First-principles data

optB88-vdW gives rock-salt NaCl (space group Fm-3m) (+1.5% biaxial strain in the (001) plane) a lowest optical phonon at the zone centre (negative if imaginary) of 156.2 cm⁻¹.
PET-OMat-S (machine-learned potential) gives CoTi3 (space group P4/mmm) a lowest optical phonon at the zone centre (negative if imaginary) of 151.5 cm⁻¹.
PBEsol predicts that ordered Cd0.5Mg0.5Te (space group R3m) has a calculated smallest direct gap of 1.276 eV.
SevenNet-l3i5 (machine-learned potential) gives Hf2ZrC2N (space group P-3m1) a volume of 12.5 Å³ per atom.
PBEsol predicts that MgGeN2 (space group R3m) has a shear modulus (Hill average) of 69.96 GPa, a Young's modulus (Hill average) of 179.7 GPa, an elastic constant C11 of 260.9 GPa, an elastic constant C12 of 93.27 GPa and an elastic constant C13 of 59.34 GPa.
AM05 gives ε-TiH2 (space group I4/mmm) (at 9 GPa) a density of states within about 0.2 eV of the Fermi level of 0.308 states/eV per atom.
PBE gives CSi3 (space group P-4m2) a volume of 14.9 Å³ per atom.
Measurements on HgS (black, cubic, F-43m) at ambient pressure find a density of 7.7 g/cm³ (298 K). Measurements on HgS (zinc blende, F-43m) at ambient pressure find a = 5.86 Å. PBEsol predicts that β-HgS (pressure: 2 GPa) has a lattice constant a of 5.829 Å, a density of 7.802 g/cm³, a mean distance to the nearest neighbour of 2.524 Å, a shortest distance from Hg to its first shell of neighbours of 2.524 Å, a longest distance from Hg to its first shell of neighbours of 2.524 Å and a change in volume of -3.009 %.